DFT (LDA) gives perovskite-phase SrZrO₃ with Ca occupying 2 of the Sr sites in 8 formula units (one special quasirandom structure, stress-free) (remark: not checked against measurements) a ΔE vs. 0.75 SrZrO₃ (perovskite) + 0.25 CaZrO₃ (perovskite) of 35.0 meV per formula unit.